Computed values

## [Ni(C4H3O6)(H2O)3]⁻ dissolved in water, octahedral, triplet, ligand bound by 1 alcohol O and 2 carboxyl O, protonated at alcohol O; ligand, in any protonation state: L-tartrate
B3LYP-D4/C-PCM with no outer waters results
bond length from Ni to the ligand's alcohol O: 1.980 Å
min. Ni–O bond length (ligand carboxyl O): 2.062 angstrom
Ni–O(ligand carboxyl) bond length (max.): 2.083 angstrom
shortest Ni–O(water) distance: 2.133 angstrom
longest Ni–OH2 bond length: 2.142 angstrom